First-principles data

Formula, Symmetry, Theory, K RMS displacement per axis at 298 K [Å], Mn RMS displacement per axis at 298 K [Å], F RMS displacement per axis at 298 K [Å]
KMnF₄, P2₁/c, r2SCAN+U, 0.134, 0.090, 0.133